First-principles data

| formula | system | functional | remark | result |
|---|---|---|---|---|
| bixbyite Y₂O₃(111) with 3.1 bridging OH nm⁻², after Cl substitution of 1.0 OH nm⁻² | periodic surface cell, 1.94 nm² in area | r2SCAN+rVV10 | - | E_vac(modified) − E_vac(unmodified), each relative to the potential deep in the slab 0.68 eV |
| stack of pseudomorphic Si on Si0.75Ge0.25(001) | IF2 | r2SCAN meta-GGA | the same calculation in HSE06 missed its lab check | valence band offset (VBM of Si0.75Ge0.25 less that of Si) 0.14 eV |
| amorphous ternary oxide containing indium and gallium in a mole ratio of 1 to 5 | Ga atom (bonded to 5 O; 2.76 Å from the defect) at interstitial H (charge -1; as a hydroxyl; nearest metals Ga at 2.5 Å, In at 2.5 Å, Ga at 2.5 Å, Ga at 2.8 Å and In at 2.9 Å) | r2SCAN meta-GGA | not checked against measurements; a learned potential made the glass; metals trap two of the electrons, and in HSE06 such forms are almost never as stable as charge +1; without the cell's charged background, about 0.2 eV higher per unit of positive charge; with the core hole its sign may differ | initial-state chemical shift of the Ga 1s binding energy from its mean in the defect-free film 0.02 eV; initial-state contribution to the Ga 1s binding energy shift, referenced to the same atom with no defect present 0.06 eV |
| bare Cu(111) versus amorphous Si2N2O with 1.7 NH2, 3.4 OH and 3.4 NH per nm² | initial uptake of tetrakis(ethylmethylamido)hafnium with no inhibitor, precursor supplied at 10 Pa | transition-state theory on rev-vdW-DF2//r2SCAN+rVV10 (no better than guessing on published processes) | this method missed its lab check on sticking probabilities; first steps on ideal surfaces, not a film's selectivity; one patch of a glass that a learned potential made; the slab has a lower form; this approach missed its lab check on selectivity; uptake on Cu(111) may be too high; uptake on Si2N2O may be too high | log10(R_Cu(111)/R_Si₂N₂O) for uptake at 150 °C 0.0; log10(R_Cu(111)/R_Si₂N₂O) for uptake at 250 °C -0.4; log10(R_Cu(111)/R_Si₂N₂O) for uptake at 350 °C -1.5 |
| the gas-phase reaction InH2F → InH2 + F | - | ωB97M-V//PBE0-D3(BJ) | not checked against measurements | DH_298 (bond dissociation enthalpy) 498.4 kJ mol⁻¹; reaction Gibbs free energy at 298 K and 1 bar 460 kJ mol⁻¹; reaction Gibbs free energy at 500 K and 1 bar 434 kJ mol⁻¹; reaction Gibbs free energy at 700 K and 1 bar 408 kJ mol⁻¹ |
| amorphous InGaZnO4 of low density (4.75 g/cm³) | O atom (bonded to 2 Ga and 1 Zn; 2.93 Å from the defect) at an O vacancy holding one H (charge +1; as H on metal; the missing O was bonded to 1 Ga and 3 Zn; nearest metals Ga at 1.7 Å, Zn at 2.0 Å, Zn at 2.3 Å, Zn at 2.6 Å and Ga at 3.8 Å) | LAK on r2SCAN geometries | such values missed their lab check; a learned potential made the glass | ¹⁷O quadrupolar coupling constant C_Q 4.27 MHz |
| monoclinic (P21/c) HfO2 with Lu on 6.25% of the cation sites and compensating vacancies on 1.56% of the O sites | stress-free, one quasi-random Hf30Lu2O63 cell | r2SCAN+rVV10 | - | CN_eff(Lu) 6.3; average length of bonds to Lu 2.199 Å; CN_eff(Hf) 6.7; average length of bonds to Hf 2.124 Å; CN_eff(O) 3.4; average length of bonds to O 2.129 Å |
| Si₃₀C₁₀O₅₅H₃₀ model of organosilicate glass (SiCOH) with a methyl-to-silicon ratio of 1:3 | one He atom, most favorable site in one cell, center to nearest glass atom 2.98 Å before insertion, shortest contact after insertion 2.99 Å for He–O, no thermal motion | r2SCAN+rVV10 | the glass is a bond-switching model | net charge on the He atom by Bader partitioning -0.01 e; max. atomic displ. (host atoms) 0.02 Å; strain energy of the glass network 0.00 eV |
| clean GaP(001)-2×4 with mixed dimers | reaction As2(g) → As2* (adsorption of a growth species), 2.36 nm² cell | RPBE//r2SCAN+rVV10 | not checked against measurements; a bond of the slab itself opens | E_ads (negative for exothermic adsorption) -2.61 eV |
| reaction 2 RhAl(s) + [RhCl3]2(g) → 2 AlCl3(s) + 4 Rh(s) | - | RPBE//rev-vdW-DF2 | this method missed its lab check, putting depositions too far uphill | electronic energy change of the reaction, ΔE -4.90 eV; reaction free energy ΔG(T = 200 °C, pi = 1 bar for each gas) -3.49 eV; reaction free energy ΔG(T = 300 °C, pi = 1 bar for each gas) -3.21 eV; reaction free energy ΔG(T = 400 °C, pi = 1 bar for each gas) -2.94 eV |
| freestanding HfO₂ membrane with (001) faces and 6 cation layers, derived from the centrosymmetric Pbcn polymorph | orientation given for a 4.9 × 5.7 × 5.2 Å bulk cell, each surface carrying 2 adsorbed H₂O per 28 Å² | r2SCAN+rVV10 | not checked against measurements; sensitive to the arrangement of H | absolute vacuum-level difference between the two surfaces 0.00 eV; IE shift vs. bare film (from bulk Ev, avg. of both faces) -0.57 eV |
| In cluster with 6 atoms on W(110) | unreacted adsorbed state | DFT (PBEsol) | the same calculation in r2SCAN+rVV10 missed its lab check; a larger cell may hold a lower, longer shape | energy of the heaped or upright form less the flat-lying form 1.08 eV |
| wurtzite GaN doped with Si (18.8% of cation sites), charge-compensated by cation vacancies (6.25% of cation sites) | fully relaxed Ga₃₆Si₉N₄₈ supercell, one special quasi-random structure | DFT-LDA | not checked against measurements | ε⊥^S (static, E ⊥ c) 9.63; εzz (static, z ∥ c) at constant strain 10.71 |
| gaseous NiCl2(C2H4) | name: dichloro(ethylene)nickel | B2GP-PLYP-D3(BJ)//ωB97X-D3(BJ) | not checked against measurements; an electronic state is unsure | ionisation energy (vertical) 10.60 eV |
| Si₂H₆ adsorbed on Ir(111) with an F precoverage of 13.6 nm⁻² | slab area 1.03 × 10⁻¹⁴ cm² per cell | rev-vdW-DF2 | an adsorbed state may be short-lived; it may split as it lands | total net Bader charge summed over the adsorbate atoms 0.74 e; ΔΦ_ads -1.70 eV; highest harmonic vibrational frequency of the adsorbate 2239 1/cm |
| perovskite SrTiO3 with 1 Ga for Ti and 1 interstitial H in 8 formula units | lowest arrangement found, stress-free, space group P1, pseudocubic axes a ≤ b ≤ c, single domain at 0 K and fixed strain | DFT (PBEsol) | the same calculation in r2SCAN+rVV10 missed its lab check; a very soft mode makes the permittivity uncertain along one axis; functionals disagree over twofold along one direction; functionals disagree on whether it's polar; the cell is polar, so this may be a frozen ferroelectric's response; omits the quantum motion that keeps real SrTiO3 non-polar | mean zero-frequency dielectric permittivity ε(0) 187; static εr (E ∥ a) 125; static κ along the b axis 96.2; static permittivity εc 339 |